Calculated properties

Calculations on SnGeSb4Te5S3 (space group Cm) with SevenNet-0 (machine-learned potential) (remark: doubtful: it includes the strain energy of another functional's geometry) yield a ΔH_mix relative to SnGeSb4Te8 (Cm) and SnGeSb4S8 (Cm) of 18.17 meV atom⁻¹.